r2SCAN meta-GGA gives the (1 1 0) facet of L12 NbRu3 (terminated by a half layer of Ru, with NbRu beneath) an outward shift δz of outer Ru atoms with respect to mid-slab of -0.17 Å.